First-principles data

At the r2SCAN level, Mn6CN2 (space group P-31m) (remark: doubtful) shows a single-crystal elastic constant C44 of 111.8 GPa, a Poisson's ratio (Voigt–Reuss–Hill average) of 0.255, an aggregate compressional wave velocity VP of 6.810 km/s, a transverse acoustic velocity vT in polycrystalline form of 3.905 km/s and a θD from elastic constants of 598.0 K. At the GW (G₀W₀@PBEsol) level, Ge7S3Se2Te2 (space group Cm) shows a calculated largest Eg near the Fermi energy of 0.244 eV and a calculated E_gap (HOMO-LUMO) of 0.244 eV. At the LDA level, tetragonal intermetallic Y4FeZn3 (space group #123) shows a density of states within about 0.4 eV of the Fermi energy of 1.128 states/eV per atom, a spin polarization ratio near the Fermi energy of -30.64 % and a max. atomic spin moment ms of 1.729 Bohr magnetons. According to LDA, the rhombohedral SbSc2Te(11-20) surface (space group #166) (thickness t = 4.1 Å) (remark: doubtful: it includes the strain energy of another functional's geometry) has a specific surface energy of 0.96 J/m2. According to r2SCAN, monoclinic intermetallic CaY2Rh9 (space group #12) has a density of states within about 0.4 eV of the Fermi energy of 0.952 states/eV per atom. At the vdW-DF3-opt1 level, La5ZnPb3 (space group P63/mcm) shows a volume per atom of 30.9 Å³ per atom. At the LDA level, tetragonal titanium nickel silicide (TiNiSi2) (space group #129) (remark: doubtful: it includes the strain energy of another functional's geometry) shows a formation energy from the elements of -0.68 eV per atom. At the LDA level, the rhombohedral intermetallic BaPdAg2(10-10) surface (space group #166) (thickness t = 8.0 Å) (remark: doubtful: the cells may differ in a second way, such as a distortion that only some of them made, so their differences needn't come from the stated change) shows a specific surface energy of 1.13 J/m2. At the vdW-DF level, the monoclinic intermetallic Y8IrZn2(100) surface (space group #12) (thickness t = 8.4 Å) shows a work function φ of 2.45 eV. According to HSE06, LaCu2GaGe (space group I4mm) has a density of states within about 0.4 eV of the Fermi energy of 0.304 states/eV per atom. According to PBEsol, a (010)-oriented slab of intermetallic ScPdAu4 (roughly 9 angstroms thick, using the ordered phase's crystallographic axes, outermost gold atoms replaced by copper) has a work function φ of 4.66 eV. At the HSE06 level, the (11-20) surface of hexagonal vanadium palladium sulfide (VPdS2) (space group #187) (thickness t = 9.2 Å) (remark: doubtful: it includes the strain energy of another functional's geometry) shows a specific surface energy of 1.07 J/m2.